Simulation summary

- CCHCC adsorbed on the mixed aluminum/iridium-terminated (110) face of IrAl already carrying 15.6 aluminum adatoms per square nanometer, 1.02 nm² surface supercell: rev-vdW-DF2 (remark: an adsorbed state may be short-lived) shortest adsorbate-to-substrate C–Al bond distance 2.05 Å, maximum C–C bond distance in the adsorbate 1.52 Å, intramolecular C–H bond length of the adsorbed species 1.09 Å